DFT results

formula & symmetry & method & Re(ε) at 633 nm & imaginary part of the relative permittivity at 633 nm \\
\hline
Sr2Ag4AuZn3 & P-4m2 & DFT (r2SCAN) & -17 & 14 \\
VTaB$_{4}$ & No. 191 & DFT (r2SCAN) & -14 & 15 \\
CdRh$_{2}$Th & No. 123 & DFT (r2SCAN) & 14 & 26 \\
Ga$_{2}$Ti$_{5}$P$_{2}$ & No. 64 & DFT (r2SCAN) & 3.0 & 20 \\
AgPd$_{4}$La$_{2}$Ge$_{3}$ & No. 115 & DFT (r2SCAN) & -1.5 & 13 \\
SnIn$_{3}$ & No. 71 & DFT (r2SCAN) & -38 & 18 \\
RuWTaTi & No. 99 & DFT (r2SCAN) & 1.2 & 29 \\
Ir$_{5}$Ru$_{2}$Ni$_{2}$ & No. 2 & DFT (r2SCAN) & -29 & 38 \\
Co$_{2}$Fe$_{3}$Y & No. 191 & DFT (r2SCAN) & -1.4 & 21 \\
Al$_{2}$AgNi$_{3}$Zr$_{2}$ & No. 156 & DFT (r2SCAN) & 12 & 16 \\
SnCa$_{3}$ & No. 194 & DFT (r2SCAN) & 7.5 & 19 \\
MgLiGe & No. 59 & DFT (r2SCAN) & 11 & 3.5 \\